DFT results

Within ωB97X-D3(BJ), the transition state of the gas-phase protolysis Ti(N(CH3)2)4 + CH3CH(CH3)OH → Ti(CH3CH(CH3)O)(N(CH3)2)3 + HN(CH3)2 (singlet path) is found to have a r(H–N) for the bond being formed of 1.42 Å and a Mayer bond order of the developing hydrogen–nitrogen bond of 0.27.